{"compound": "O-deficient site (V_O) with added F close to the a-HfO2/a-In3GaZn2O8 interface", "system": "z = 6.4 Å into amorphous In3GaZn2O8, with z = 0 at interface 1", "method": "r2SCAN meta-GGA", "remark": "one site in one model; a lower structure may be missing; not checked against measurements", "fluorine binding energy with respect to interstitial F 5.4 Å into amorphous In3GaZn2O8 (positive = bound), Fermi level at the valence-band maximum of amorphous In3GaZn2O8 [eV]": 0.79, "F binding energy relative to interstitial F 5.4 Å into a-In3GaZn2O8, positive if bound, EF at midgap of a-In3GaZn2O8 [eV]": 1.59, "Eb(F) referenced to F interstitial 5.4 Å inside a-In3GaZn2O8, bound > 0, EF = EC of a-In3GaZn2O8 [eV]": 1.59}